Simulation summary

Task: estimate the r²SCAN+rVV10 result for the (001) surface of AgIn3As2Se2 [P-4m2].
Answer: ionization energy 5.84 eV